{"formula": "YZr2Rh", "sg": "P4mm", "xc": "MACE-MPA-0 (machine-learned potential)", "elastic tensor component C44 [GPa]": 33.51, "Poisson's ratio (Hill)": 0.324, "longitudinal sound speed in the polycrystalline material [km/s]": 4.201, "transverse acoustic velocity vT in polycrystalline form [km/s]": 2.146, "Debye characteristic temperature from elastic data [K]": 254.1}
{"formula": "CoNi5", "sg": "P4/mmm", "xc": "MEAM (force field)", "elastic tensor component C44 [GPa]": 128.4, "Poisson's ratio (Hill)": 0.292, "longitudinal sound speed in the polycrystalline material [km/s]": 5.994, "transverse acoustic velocity vT in polycrystalline form [km/s]": 3.250, "Debye characteristic temperature from elastic data [K]": 486.3}